Simulation summary

## Fr₂PdI₂Cl₄ (I4/mmm)
r2SCAN+rVV10 results
formation energy per atom: -1.34 eV atom⁻¹

## RhGe4 (P3121)
DFT-r2SCAN results
average volume per atom: 17.5 Å³/atom

## Ba(ClO₃)₂·H₂O (C2/c)
DFT-HSE06 results
calculated direct band gap: 7.13 eV
calculated fundamental gap including spin–orbit effects: 7.10 eV

## TlICl₄ (Fddd)
r2SCAN+rVV10 results
hole effective mass along c: 1.9 m₀
effective mass of holes in the b direction: 2.2 m₀
mh* along a: 6.1 m₀

## ScMnCoC2 (I-4m2)
DFT-r2SCAN results
size of the Mn NMR quadrupolar coupling CQ: 39.1 MHz
highest nuclear quadrupole resonance frequency of manganese: 11.7 MHz
Co-site Vzz: 3.90 ×10²¹ V/m²
EFG asymmetry (Co): 0.00
size of the Co NMR quadrupolar coupling CQ: 39.6 MHz
highest nuclear quadrupole resonance frequency of cobalt: 8.48 MHz

## RbNa₂GeF₈ (P2/m)
DFT-r2SCAN results
average volume per atom: 15.1 Å³/atom

## Ti₂CrB₆ (P6/mmm)
DFT-r2SCAN results
g(EF): 0.18 per eV per atom

## CsCrGeTe₃ (P2₁/m)
r2SCAN+rVV10 results
depth of the other spin channel's band edge below the valence band maximum: 0.10 eV
opposite-spin CBM relative to the overall CBM: 0.32 eV